First-principles data

compound	space group	functional	remark	E_form [eV per atom]
TiPdCu	I4mm, No. 107	RPA@r2SCAN	-	-0.46
BeCd2STe2	Cm	r²SCAN	-	-0.62
NbTi5C6	P-3m1, No. 164	HSE06	-	-0.99
NbVRuC	P-3m1	r²SCAN	-	-0.39
MoNAs	Cmc21	vdW-DF3-opt2	doubtful: it includes the strain energy of another functional's geometry	-0.17
BaAlAu2Ga	I-4m2, No. 119	AM05	-	-0.56
SbGaSSe2	R3m, No. 160	r²SCAN	doubtful: it includes the strain energy of another functional's geometry	-0.46
BaSr2Y	P4/mmm	r²SCAN	-	0.16